r2SCAN+rVV10 run on rock-salt LaP [Fm-3m] finished: L* (CIELAB colour) = 63, a* coordinate in CIELAB color space = 3, CIELAB b* (+ yellow, − blue) = 2, CIELAB chroma C* = 3
r2SCAN+U run on CaMg30MnO32 [P4/mmm] finished: shear modulus μ = 128 GPa, Young's modulus (Y) = 305 GPa, Poisson's ratio ν = 0.19, crystallographic density Dx = 3.65 g/cm^3, K = 164 GPa, universal elastic anisotropy index = 0.15
r2SCAN+rVV10 run on Na2Sn3Te6 [C2/m] finished: bare conduction-electron plasma energy Ep = 3.11 eV, lowest principal unscreened plasma frequency = 1.85 eV, position of the lowest plasmon resonance = 14.47 eV, solar absorptance of an opaque sample = 65 %, luminous transmittance T_lum for a 10 nm thin film = 47 %, energy width ΔE of the hyperbolic window = 0.24 eV
r2SCAN+U+rVV10 run on Li2MnI5 [Cm] finished: average partial charge on lithium by Bader partitioning = 0.90 e, average partial charge on manganese by Bader partitioning = 1.18 e, average partial charge on iodine by Bader partitioning = -0.60 e
DFT (r2SCAN) run on Sc2ZnSn [P4/mmm] finished: mean interband ε″ (800–2500 nm) = 22
hybrid DFT (HSE06) run on Li2GaH5 [I41/amd] finished: calculated minimum direct band gap = 4.79 eV, calculated band-gap energy (incl. SOC) = 4.62 eV
hybrid DFT (HSE06) run on CaCuAs [P63/mmc] finished: calculated minimum direct band gap = 1.21 eV, calculated band-gap energy (incl. SOC) = 0.47 eV
DFT (r2SCAN) run on Zr3PdPt2Ga2Al [Amm2] finished: Bader volume averaged over Zr sites = 13.7 Å3, Bader volume averaged over Pd sites = 23.2 Å3, Bader volume averaged over Pt sites = 26.4 Å3, Bader volume averaged over Ga sites = 16.2 Å3, Bader volume averaged over Al sites = 8.9 Å3
r2SCAN+rVV10 run on SrPbBr4 [C2/m] finished: Pb–Br nearest-neighbor distance = 3.03 Å, Sr–Br nearest-neighbor distance = 3.04 Å
DFT (r2SCAN) run on HfTaMoIr [F-43m] finished: Hf–Mo nearest-neighbor distance = 2.79 Å, Ta–Ir nearest-neighbor distance = 2.79 Å, Ta–Mo nearest-neighbor distance = 2.79 Å
r2SCAN+rVV10 run on K2Zn2CrSe4 [C2/m] finished: spacing between the uppermost valence band and the next one of like spin = 0.21 eV
DFT (r2SCAN) run on Ca2In3Sn4 [C2/m] finished: Drude plasma frequency = 5.40 eV, RMS Fermi velocity = 8.95 ×10⁵ m/s, resistivity–mean free path product (ρλ) = 16.0 ×10⁻¹⁶ Ω m², lowest plasma frequency ωp = 4.72 eV, max. plasma freq. = 5.79 eV, ρλ product along the best axis = 14.0 ×10⁻¹⁶ Ω m²
DFT (r2SCAN) run on VSnSb [Fddd] finished: antimony 5s occupation number per atom = 1.7, mean energy of the filled antimony 5s states measured from the Fermi level = -9.77 eV, antimony 5p occupation number per atom = 3.3, mean energy of the filled antimony 5p states measured from the Fermi level = -3.74 eV
hybrid DFT (HSE06) run on NiPd2 [Pnma] finished: calculated electronic band gap = 0.0 eV
DFT (r2SCAN) run on Ca2Ag6Al3 [R-3c] finished: reflectivity at 450 nm = 53 %, reflectivity at 550 nm = 67 %, reflectivity at 633 nm = 69 %, reflectivity at 650 nm = 69 %
DFT (r2SCAN) run on Sr2PdAl3 [R-3m] finished: Pd quadrupolar coupling constant CQ (absolute value) = 48.7 MHz, highest ν_NQR(Pd) = 14.6 MHz, principal component of the electric field gradient at the aluminum site = 1.02 ×10²¹ V/m², asymmetry parameter η of the Al EFG tensor = 0.03, Al quadrupolar coupling constant CQ (absolute value) = 3.61 MHz, highest ν_NQR(Al) = 1.08 MHz